Computed values

cubic SrAg$_5$ (F$\bar{4}$3m), at 1.5 GPa by OFR2 → calculated bandgap 0.00 eV
rhombohedral Sc$_2$In$_2$S (R$\bar{3}$m), -1% uniaxial strain along [11-20] by PET-MAD-S 1.6 (machine-learned potential) → wavenumber of the lowest-lying optical phonon at the Brillouin zone centre (negative if imaginary) 46.10 cm⁻¹
SrSiF6 (Fm-3m), on the lattice of SrTiF6 by DFT (LDA) → calculated minimum direct band gap 6.208 eV
orthorhombic CdBeSSe (Pmn2$_1$) by DFT-HSE06 → calculated bandgap 3.02 eV
trigonal YTi$_2$N$_3$ (P$\bar{3}$m1) by RPA@r2SCAN → formation energy -1.72 eV/atom
CsCl-type VRu by DFT (LDA) → mean density of states in a window of roughly ±0.2 eV centred on E$_F$ 1.555 states/eV per atom, ⟨v$_F$⟩ 3.135 10⁵ m/s
orthorhombic ordered Cd$_{0.5}$Mg$_{0.5}$S$_{0.75}$Se$_{0.25}$ (Pmm2) by TM → volume 24.5 Å^3/atom
rhombohedral Y$_3$MoO$_6$ (R$\bar{3}$) by DFT-r2SCAN (remark: doubtful) → m$_e$* 1.55 m₀